Computed values

r²SCAN gives O-deficient orthorhombic Pca2_1 ZrO2 with uncompensated vacancies on 1.56% of the O sites ((001) film at +2% biaxial strain, Zr32O63 cell, uniform polarization reversal through the tetragonal structure) (remark: not checked against measurements) an energy difference between the reversed and initial states at fixed dopant positions of 0.0 meV per formula unit and a Ps along c (ΔP/2) of 43.8 μC/cm².